interstitial H in a stack of amorphous HfO2 between TiN(001) electrodes, 1.6 Å from the electrode's outer plane at interface 1, 8.6×10¹³ per cm² | HSE06 (remark: one site in one model) | number of electrons transferred from the defect to the electrode (Bader) -0.40 | Q_Bader(H) -0.59 e
dissociative electron attachment to gas-phase FeO(OH)2 yielding O⁻ and Fe(OH)2 | B2GP-PLYP-D3(BJ)//ωB97X-D3(BJ) (remark: not checked against measurements; the double hybrid and the other functionals disagree; spin-contaminated) | thermodynamic energy threshold E_thr at 0 K 0.41 eV
a-InGaZnO4 (cooling rate 270 K/ps), O atom (bonded to 3 In and 1 Zn at 2.10 to 2.27 Å), defect-free, quenched sample 1 | r2SCAN with semicore states (remark: such values missed their lab check; a learned potential made the glass) | nuclear quadrupole coupling constant C_Q of ¹⁷O -3.24 MHz
the reactant complex of the gas-phase reaction Si(CH3)2(N(CH3)2)2 + C6H5OH → Si(CH3)2(OC6H5)(N(CH3)2) + HN(CH3)2, singlet; second reactant: a molecular model of a phenolic hydroxyl; surface modeled: an oxidised carbon mask, or a resist | ωB97X-D3(BJ) | hydrogen–nitrogen distance for the bond that the reaction forms 1.82 Å | Mayer bond order of the H–N bond formed in the reaction 0.07